Relaxed structures from a DFT study of the aqueous cleavage of the Ga-O bond of GaCl2(H2O)-OGa(OH)2(H2O) (a cluster model of Ga2O3) by HF2⁻; 3 further explicit waters

They can include metastable forms and fragments. Learned potentials proposed many of the starting structures.

The reactants' complex (2 Cl, 2 F, 2 Ga, 13 H and 8 O atoms, charge -1, singlet), relaxed in B3LYP-D4 in a continuum of water:
27
pbc="F F F"
O -1.367 -1.378 0.218
Ga -1.479 0.346 1.038
O -2.118 0.192 2.741
O -2.487 1.315 -0.151
O 0.31 1.015 1.102
Ga 1.759 0.175 1.969
O 2.056 -1.417 0.984
Cl 1.168 -0.32 4.025
Cl 3.546 1.434 1.844
F 2.117 -0.893 -1.406
F 0.177 -2.952 1.292
O -1.205 1.358 -2.509
O 1.238 1.601 -1.238
O -0.38 -1.271 -2.175
H -1.019 -1.348 -0.742
H -1.411 -0.002 3.376
H -2.716 2.193 0.188
H -0.756 -2.064 0.707
H 1.286 -2.111 1.124
H 2.105 -1.219 -0.045
H 0.629 1.32 0.176
H -1.676 1.827 -3.213
H -1.768 1.417 -1.69
H 1.639 0.706 -1.386
H 0.442 1.62 -1.816
H -0.67 -0.376 -2.464
H 0.582 -1.166 -1.951

The products' complex (2 Cl, 2 F, 2 Ga, 13 H and 8 O atoms, charge -1, singlet), relaxed in B3LYP-D4 in a continuum of water:
27
pbc="F F F"
O -0.448 1.457 0.994
Ga 0.613 0.178 1.969
O 1.732 1.077 3.097
O 1.792 -0.568 0.645
O -0.459 -1.12 2.663
Ga -2.85 -1.065 -0.375
O -1.777 0.344 -0.863
Cl -3.751 -2.116 -2.095
Cl -4.334 -0.375 1.098
F -1.82 -2.336 0.5
F 2.295 0.93 -1.252
O 1.129 3.048 -0.345
O 0.356 -0.332 -2.47
O 0.634 -2.472 -0.739
H 0.13 2.146 0.527
H 1.245 1.577 3.769
H 1.384 -1.368 0.178
H 2.049 0.081 -0.121
H -1.021 1.015 0.253
H -0.961 -1.576 1.962
H -1.079 0.09 -1.513
H 1.659 2.295 -0.735
H 1.748 3.539 0.216
H 1.119 0.2 -2.113
H 0.375 -0.234 -3.433
H 0.488 -1.866 -1.501
H -0.246 -2.545 -0.316

An intermediate (2 Cl, 2 F, 2 Ga, 13 H and 8 O atoms, charge -1, singlet), relaxed in B3LYP-D4 in a continuum of water:
27
pbc="F F F"
O 0.528 -1.826 -0.905
Ga 0.698 0.014 -1.477
O 2.42 0.336 -1.989
O -0.636 0.089 -2.74
O 0.189 1.107 -0.02
Ga 0.893 1.041 1.783
O -2.862 -0.196 -1.085
Cl 2.208 2.641 2.67
Cl 0.399 -0.803 2.998
F -0.71 1.947 2.346
F 2.417 0.19 0.943
O -2.386 2.144 0.363
O 2.626 -2.393 0.551
O -1.61 -1.976 0.542
H -0.297 -1.964 -0.321
H 2.944 0.428 -1.176
H -2.141 -0.103 -1.754
H -0.67 0.948 -3.188
H -2.816 0.644 -0.58
H -0.724 1.467 -0.078
H 3.416 -2.553 0.012
H -2.504 3.061 0.074
H -1.906 2.184 1.228
H 2.667 -1.436 0.802
H 1.328 -2.155 -0.384
H -1.33 -1.523 1.357
H -2.141 -1.309 0.027

An intermediate (2 Cl, 2 F, 2 Ga, 13 H and 8 O atoms, charge -1, singlet), relaxed in B3LYP-D4 in a continuum of water:
27
pbc="F F F"
O -2.443 -0.834 1.335
Ga -0.882 -1.463 0.6
O -0.496 -3.248 0.526
O 0.492 -0.719 1.697
O -0.648 -0.732 -1.143
Ga 0.337 -1.452 -2.561
O 1.611 2.148 0.166
Cl 0.611 0.055 -4.134
Cl -0.602 -3.308 -3.266
F 1.986 -1.875 -1.886
F 0.296 1.627 2.366
O 2.685 -0.411 0.308
O -0.846 1.824 -1.078
O -2.139 1.907 1.34
H -3.226 -1.197 0.894
H -0.981 -3.699 -0.181
H 1.379 -0.7 1.209
H 0.358 0.266 2.022
H 2.11 2.977 0.199
H 1.164 2.057 1.053
H -1.261 1.902 1.797
H 2.457 0.529 0.118
H 2.51 -0.9 -0.524
H -0.742 0.291 -1.16
H 0.06 2.06 -0.77
H -2.388 0.952 1.341
H -1.403 1.942 -0.266

An intermediate (2 Cl, 2 F, 2 Ga, 13 H and 8 O atoms, charge -1, singlet), relaxed in B3LYP-D4 in a continuum of water:
27
pbc="F F F"
O 1.92 -1.235 -0.565
Ga 0.793 0.409 -1.158
O 1.987 0.933 -2.459
O -0.691 -0.722 -1.411
O 0.879 0.973 0.655
Ga 0.185 0.1 2.367
O 0.442 -3.115 -1.913
Cl 1.817 1.213 3.628
Cl -0.807 -1.049 4.158
F -1.053 1.564 2.437
F 1.321 -1.389 1.918
O -2.19 2.391 0.228
O -0.384 2.062 -1.651
O -1.299 -0.864 1.155
H 1.578 -2.049 -1.01
H 2.759 0.349 -2.465
H 0.07 -3.805 -1.343
H -1.397 -0.305 -1.927
H -0.163 -2.337 -1.813
H 0.717 1.924 0.738
H 0.112 2.889 -1.752
H -1.091 2.23 -0.949
H -1.782 2.056 1.071
H -2.945 1.807 0.062
H 1.755 -1.37 0.415
H -1.394 -1.792 1.42
H -1.139 -0.868 0.163

An intermediate (2 Cl, 2 F, 2 Ga, 13 H and 8 O atoms, charge -1, singlet), relaxed in B3LYP-D4 in a continuum of water:
27
pbc="F F F"
O -0.235 -2.824 1.28
Ga -1.388 -1.324 0.273
O -2.903 -2.099 0.969
O -0.502 -1.779 -1.305
O -0.388 -0.014 1.223
Ga 1.595 0.367 1.112
O 0.964 2.278 0.594
Cl 3.801 1.06 0.825
Cl 1.485 0.869 3.416
F 1.98 -1.49 1.416
F -1.017 2.293 -0.98
O 0.872 1.752 -2.7
O -2.38 0.221 -0.669
O 1.514 -0.136 -0.883
H 0.665 -2.407 1.408
H -3.691 -1.593 0.722
H 0.153 2.293 -0.017
H -0.162 -2.685 -1.264
H 1.662 2.774 0.139
H -0.626 0.035 2.162
H -1.82 1.067 -0.811
H 0.106 2.049 -2.141
H 1.454 2.524 -2.767
H -2.752 -0.017 -1.533
H -0.57 -3.023 2.169
H 0.797 -0.803 -1.113
H 1.385 0.611 -1.527

An intermediate (2 Cl, 2 F, 2 Ga, 13 H and 8 O atoms, charge -1, singlet), relaxed in B3LYP-D4 in a continuum of water:
27
pbc="F F F"
O -2.314 -0.786 1.704
Ga -0.924 -1.402 0.656
O -0.704 -3.227 0.673
O 0.585 -0.651 1.609
O -0.946 -0.682 -1.054
Ga 0.303 -1.006 -2.345
O 1.047 2.332 -0.654
Cl -0.301 -0.209 -4.309
Cl 0.902 -3.137 -2.454
F 1.85 -0.081 -1.881
F 0.619 1.792 1.877
O 2.863 -1.209 0.379
O -1.456 1.744 -0.961
O -2 1.916 1.547
H -3.175 -1.104 1.394
H -0.284 -3.533 -0.146
H 1.471 -0.887 1.199
H 0.591 0.38 1.738
H -0.494 2.089 -0.939
H 1.45 1.532 -1.048
H -1.035 1.956 1.781
H 3.617 -0.713 0.732
H 2.651 -0.783 -0.479
H 0.99 2.147 0.323
H -1.3 0.684 -1.035
H -2.228 0.96 1.686
H -1.778 1.88 0.007

An intermediate (2 Cl, 2 F, 2 Ga, 13 H and 8 O atoms, charge -1, singlet), relaxed in B3LYP-D4 in a continuum of water:
27
pbc="F F F"
O 1.16 -1.308 -1.099
Ga 0.835 0.61 -1.283
O 2.405 1.326 -1.922
O -0.507 0.562 -2.561
O 0.258 1.25 0.335
Ga 0.94 0.884 1.972
O -2.584 -0.592 -1.343
Cl 0.077 -0.961 2.891
Cl 0.704 2.589 3.363
F 2.756 0.548 1.874
F -3.262 1.262 2.657
O -0.972 -2.318 0.033
O 3.282 -1.642 0.409
O -2.359 1.498 0.43
H 1.98 -1.498 -0.542
H 2.944 1.679 -1.198
H -1.871 -0.177 -1.91
H -0.748 1.449 -2.869
H -3.297 -0.86 -1.942
H -1.353 1.436 0.416
H 4.097 -1.516 -0.101
H -1.654 -1.757 -0.415
H -0.896 -1.958 0.935
H 3.201 -0.839 0.973
H 0.375 -1.772 -0.66
H -2.867 1.343 1.719
H -2.643 0.762 -0.161

An intermediate (2 Cl, 2 F, 2 Ga, 13 H and 8 O atoms, charge -1, singlet), relaxed in B3LYP-D4 in a continuum of water:
27
pbc="F F F"
O 0.546 -1.516 -0.43
Ga 0.499 0.315 -1.073
O 2.295 0.64 -1.515
O -0.63 0.344 -2.527
O -0.122 1.41 0.237
Ga 0.199 1.333 2.019
O -3.026 -0.351 -1.365
Cl -1.181 -0.056 3.097
Cl 0.082 3.342 2.944
F 1.89 0.698 2.394
F 4.071 -0.717 -0.711
O -2.729 2.07 -0.026
O -1.856 -1.986 0.465
O 2.488 -1.693 1.296
H -0.356 -1.779 -0.045
H 2.423 0.846 -2.454
H -2.217 -0.187 -1.91
H -0.293 -0.189 -3.264
H -3.105 0.491 -0.858
H -1.76 1.856 0.069
H -2.356 -1.412 -0.178
H -1.856 -1.482 1.298
H -3.062 2.111 0.882
H 3.281 -0.118 -1.084
H 1.258 -1.66 0.279
H 2.318 -0.861 1.793
H 3.199 -1.449 0.666
